DFT results

| Formula | Space group | System | Method | Nearest-neighbour distance dNN of Cr (neighbour: Se), charge +1 [Å] | Cr displacement from the ideal lattice site, charge state +1 [Å] | Nearest-neighbour distance dNN of Cr (neighbour: Se), charge 0 [Å] | Cr displacement from the ideal lattice site, charge state 0 [Å] |
|---|---|---|---|---|---|---|---|
| wurtzite CdSe | P6₃mc | chromium dopant on a cadmium site | DD-RSH-CAM | 2.46 | 0.10 | 2.57 | 0.01 |